DFT results

C6H3ClN2O5 in P21, #4 | r2SCAN+rVV10 shifted to the HSE06 gap | refractive index at long wavelengths: 1.90 | electronic permittivity: 3.61 | refractive index at 589 nm: 2.04 | birefringence at long wavelengths: 0.421 | birefringence at 589 nm: 0.607 | onset of direct absorption at 1 per μm: 2.69 eV
Zr2S3 in P-31c | r²SCAN | colour CIELAB (L*): 51 | colour CIELAB (a*): 23 | colour CIELAB (b*): -7 | colour CIELAB (C*): 24
RhNbBaAs2 in I-4m2, #119 | HSE06 | computed band gap: 0.0 eV
Dy3O4Br in Cmcm, #63 | r2SCAN shifted to the HSE06 gap | refractive index at long wavelengths: 1.92 | electronic permittivity: 3.70 | refractive index at 589 nm: 1.95 | birefringence at long wavelengths: 0.012 | birefringence at 589 nm: 0.014 | Abbe number: 43